triclinic C20H14N2 (#2), at 3 GPa by non-SCC DFTB+LJ (tight binding) (remark: doubtful) -> reciprocal of the direction-averaged inverse hole effective mass 8.203 m_e
trigonal Zn4HgCdTe6 (#156) by HLE16 -> reciprocal of the direction-averaged inverse hole effective mass 0.389 m_e